When BaCa2CoF8 (barium calcium cobalt fluoride) [P2/m] is calculated with r2SCAN+U, the nearest neighbours (Co–F) is 2.12 Å, the nearest neighbours (Ca–F) is 2.30 Å and the nearest neighbours (Ba–F) is 2.52 Å.
When the Y-Pd-In compound YPd12In3 [P4/mmm] is calculated with r2SCAN, the bulk modulus is 153 GPa.